Calculated properties

Q: What does PBE0-D3(BJ)//ωB97X-D3(BJ) give for the gas-phase dissociative ionization e⁻ + Nb(O)Me3 → NbMe3⁺ + O + 2 e⁻ (remark: not checked against measurements)?
A: The thermochemical threshold energy at 0 K is 14.21 eV.

Task: estimate the ωB97M-V//ωB97X-D3(BJ) result for the gas-phase ion-pair formation e⁻ + nBuSH → CH3CH2CH2CH2S⁺ (rearranged) + H⁻ + e⁻ (parent molecule: 1-butanethiol) (remark: not checked against measurements).
Answer: thermochemical threshold energy at 0 K 9.02 eV

Q: What does ωB97M-V//ωB97X-D3(BJ) give for the gas-phase ion-pair formation e⁻ + SiBr(OMe)2 → Si(OMe)2⁺ + Br⁻ + e⁻ (remark: not checked against measurements)?
A: The thermochemical threshold energy at 0 K is 7.22 eV.

Q: What does ωB97M-V//ωB97X-D3(BJ) give for the gas-phase dissociative electron attachment e⁻ + HfCl(OEt) → Hf(OEt) + Cl⁻ (remark: not checked against measurements; the spin-orbit correction may lower a closed shell slightly too much)?
A: The thermochemical threshold energy at 0 K is 1.67 eV.

Task: estimate the r2SCAN-D4//ωB97X-D3(BJ) result for the gas-phase dissociative ionization e⁻ + Rh(allyl)(CO)2 → Rh(CO)2⁺ + allyl + 2 e⁻ (remark: not checked against measurements; a ground state's spin is unsure).
Answer: thermochemical threshold energy at 0 K 11.17 eV

Q: What does ωB97M-V//ωB97X-D3(BJ) give for the gas-phase dissociative ionization e⁻ + SbCl2(SMe) → SbCl(SMe)⁺ + Cl + 2 e⁻ (remark: not checked against measurements)?
A: The thermochemical threshold energy at 0 K is 10.88 eV.

Task: estimate the ωB97M-V//ωB97X-D3(BJ) result for dissociative electron ionisation of isolated Se(SiH3) (products: Se⁺, SiH3, 2 e⁻) (remark: not checked against measurements).
Answer: thermochemical threshold energy at 0 K 12.90 eV

Task: estimate the ωB97M-V//ωB97X-D3(BJ) result for the gas-phase dissociative electron attachment e⁻ + VOBr → VBr⁻ + O (remark: not checked against measurements; unsure, as CCSD(T) disagrees; a ground state's spin is unsure).
Answer: thermochemical threshold energy at 0 K 5.08 eV